Formula & System & Theory & Remark & Shortest Si-N bond distance [Å] & Distance from Si to its farthest bonded N neighbor [Å] & Si–Cl(ads) bond length [Å] \\
\hline
clean β-Si3N4(0001) surface & surface Si atom (bonded to 3 N, and to Cl of the adsorbate; 0.2 Å below the adsorbate-free surface's top heavy atom; one of 2 alike) beside reacted Si2Cl6 (split into Cl4Si2 (on N and Si) and 2 × Cl (on Si)), adsorption density 0.67 nm⁻² & r2SCAN+rVV10 & the surface is metastable, as it has a lower form; other products may be lower & 1.73 & 1.76 & 2.02 \\